1. Pt2TiSe5Te in Cm, at 3 GPa: rVV10 volume 22.5 Å³/atom
2. Li2CdZnSb2 in R3m: GGA-PBEsol hole mass (harmonic mean over directions) 0.094 m_e, shear modulus (Hill average) 25.46 GPa, Young's modulus (Hill average) 64.23 GPa, elastic constant C11 81.98 GPa, elastic constant C12 27.21 GPa